Within DFT-PBEsol, tetragonal Sr<sub>2</sub>MnS<sub>4</sub> [I4/mmm] (+2.4% biaxial strain parallel to (001)) is found to have a cell parameter a of 4.646 Å, a lattice parameter c of 14.52 Å, a density ρ of 3.798 g/cm^3, an avg. NN distance r<sub>NN</sub> of 2.492 Å, a shortest Sr nearest-neighbour distance of 2.891 Å and a longest Sr–X distance (X = first-shell neighbor) of 3.301 Å. A nanosheet of Sb<sub>2</sub>Te<sub>3</sub> (diantimony tritelluride) (in-plane strain: -1%, biaxial) was studied in PBE+D3(BJ), where its strain energy equals 1.871 meV per atom and its average in-plane stress (tensile positive) equals -0.834 N/m.